DFT results

4-layer stack of MoSi2N4 in AbBcBbA BcCaCcB CaAbAaC BcCaCcB stacking, bottom-up stacking notation, uppercase anions / DFT (LDA) (remark: not checked against measurements) / VBM energy with the top-side vacuum level set to zero -5.407 eV / conduction band edge with respect to the vacuum level above the slab -3.949 eV
a bilayer of BiTeCl (Cl-Bi-Te from the bottom) on BiTeCl (Te-Bi-Cl from the bottom) in AbC AbC stacking, sites lettered from the bottom, anions in capitals / HSE06 on r2SCAN+rVV10 geometries (remark: not checked against measurements) / VBM relative to the vacuum level above (at 0.20 of the way from Γ to K) -6.315 eV / layer 1 contribution to the VBM (layers counted from the bottom) 50 % / layer 2 contribution to the VBM (layers counted from the bottom) 50 % / conduction band edge at Γ with respect to the vacuum level above the slab -3.947 eV / layer-projected weight of the conduction band minimum (CBM) on layer 1 from the bottom 50 % / layer-projected weight of the conduction band minimum (CBM) on layer 2 from the bottom 50 %
SnSSe-on-GaSe heterobilayer in the AbbA CbA stacking, SnSSe planes Se-Sn-S bottom to top, stacking notation starts at the bottom, capitals mark anions, common in-plane lattice imposed on the layers / HSE06 on r2SCAN+rVV10 geometries (remark: not checked against measurements) / VBM relative to the vacuum level above (at 0.21 of the way from Γ to K) -6.551 eV / layer 1 contribution to the VBM (layers counted from the bottom) 89 % / layer 2 contribution to the VBM (layers counted from the bottom) 11 % / conduction band minimum at M relative to the top vacuum level -5.206 eV / layer-projected weight of the conduction band minimum (CBM) on layer 1 from the bottom 3 % / layer-projected weight of the conduction band minimum (CBM) on layer 2 from the bottom 97 %
homobilayer of antiparallel GaSe-type AlS in the AbbA BaaB configuration, bottom-up stacking notation, uppercase anions / HSE06 on r2SCAN+rVV10 geometries (remark: not checked against measurements) / VBM relative to the vacuum level above (at 0.27 of the way from Γ to K) -6.568 eV / layer 1 contribution to the VBM (layers counted from the bottom) 50 % / layer 2 contribution to the VBM (layers counted from the bottom) 50 % / conduction band minimum at M relative to the top vacuum level -4.042 eV / layer-projected weight of the conduction band minimum (CBM) on layer 1 from the bottom 50 % / layer-projected weight of the conduction band minimum (CBM) on layer 2 from the bottom 50 %
a parallel bilayer of GaSe-type InS on SnSe2 in AbC BccB stacking, sites lettered from the bottom, anions in capitals, strained to a common lattice / r2SCAN+rVV10 (remark: not checked against measurements) / valence-band maximum (VBM) aligned to the vacuum above the slab (at a fraction 0.25 of the Γ→M line) -6.398 eV / layer 1 contribution to the VBM (layers counted from the bottom) 100 % / layer 2 contribution to the VBM (layers counted from the bottom) 0.00 % / conduction band minimum at M relative to the top vacuum level -5.295 eV / layer-projected weight of the conduction band minimum (CBM) on layer 1 from the bottom 98 % / layer-projected weight of the conduction band minimum (CBM) on layer 2 from the bottom 2 %
a bilayer of GaSe-type Ga2SSe (S-Ga-Ga-Se from the bottom) on PtSe2 in AbC BccB stacking, sites lettered from the bottom, anions in capitals, strained to a common lattice / optB86b-vdW (remark: not checked against measurements) / VBM energy with the top-side vacuum level set to zero -5.417 eV / conduction band edge with respect to the vacuum level above the slab -4.146 eV
single-layer MgBr₂ stacked on single-layer GaSe in the parallel AbbA CaB arrangement, stacking notation starts at the bottom, capitals mark anions, common in-plane lattice imposed on the layers / HSE06 on r2SCAN+rVV10 geometries (remark: not checked against measurements) / VBM relative to the vacuum level above (at 0.21 of the way from Γ to K) -6.167 eV / layer 1 contribution to the VBM (layers counted from the bottom) 97 % / layer 2 contribution to the VBM (layers counted from the bottom) 3 % / conduction band edge at Γ with respect to the vacuum level above the slab -3.382 eV / layer-projected weight of the conduction band minimum (CBM) on layer 1 from the bottom 98 % / layer-projected weight of the conduction band minimum (CBM) on layer 2 from the bottom 2 %
an antiparallel bilayer of MoGe2N4 in AbBcBbA CbBaBbC stacking, sites lettered from the bottom, anions in capitals / rev-vdW-DF2 (remark: not checked against measurements) / VBM energy with the top-side vacuum level set to zero -5.683 eV / conduction band edge with respect to the vacuum level above the slab -4.748 eV